First-principles data

Within PBEsol ΔSCF on r2SCAN+rVV10 geometries, a surface O atom (bonded to 4 Hf; 3.6 Å below the adsorbate-free surface's top heavy atom) beside intact adsorbed HfCl4 on amorphous HfO2 with 6.7 F atoms/nm² (θ = 0.84 nm⁻²) (remark: its lab check passed, but had no case like this; one small patch, and a learned potential made the glass; the surface is metastable, as it has a lower form; a bond of the surface opens) is found to have a binding energy E_b of the oxygen 1s level with respect to the vacuum level of the surface without adsorbates (calibrated to one measured line) of 536.24 eV and a XPS chemical shift of O 1s from the substrate component of 0.46 eV. Within r2SCAN ΔSCF on r2SCAN+rVV10 geometries, a surface O atom (bonded to Si, and to Fe of the adsorbate; 0.3 Å below the adsorbate-free surface's top heavy atom) beside the adsorbed product of the step O-Fe(C5H5)* + H2O → O-Fe(OH)* + CpH (earlier: FeCp2 binds at O-H and loses Cp as CpH) on (101)-oriented α-cristobalite SiO2 with a single-silanol surface concentration of 4.9 × 10¹⁴ cm⁻² (θ = 0.61 nm⁻²) (remark: its lab check passed, but had no case like this; the product may have lower forms; less sure, as electrons probably drifted into a level that the hole pulls down) is found to have a binding energy E_b of the oxygen 1s level with respect to the vacuum level of the surface without adsorbates (calibrated to one measured line) of 536.30 eV, a XPS chemical shift of O 1s from the substrate component of -1.68 eV and a relaxation contribution to the O 1s chemical shift with respect to the substrate peak of -0.47 eV.